{"formula": "H loss from CH3CH2CH2CH* to give CH3CH2CH2C* and H* on the Si-terminated (210) facet of TiSi (axis convention b < c < a)", "xc": "rev-vdW-DF2", "transition-state C–H bond length for the bond being broken [angstrom]": 1.65, "ν‡ (magnitude of the imaginary frequency, fixed slab) [1/cm]": 1007, "net Bader charge of the adsorbate at the transition state [e]": -1.38, "zero-point vibrational energy correction to the forward reaction barrier [eV]": -0.15}
{"formula": "atomic boron overlayer on the platinum (111) surface", "case": "periodic surface cell of 1.29 square nanometres", "xc": "optB88-vdW//rev-vdW-DF2", "remark": "the surface itself rearranges; may be far too high, as forms that rebuild the surface were set aside", "average formation energy per adsorbed species at 7.0 per square nanometre, relative to BH3 and H2 in the gas phase [eV]": -1.57, "average formation energy per adsorbed species at 9.3 per square nanometre, relative to BH3 and H2 in the gas phase [eV]": -1.50, "average formation energy per adsorbed species at 14.8 per square nanometre, relative to BH3 and H2 in the gas phase [eV]": -1.18, "average formation energy per adsorbed species at 21.8 per square nanometre, relative to BH3 and H2 in the gas phase [eV]": -0.98, "average formation energy per adsorbed species at 23.3 per square nanometre, relative to BH3 and H2 in the gas phase [eV]": -0.89}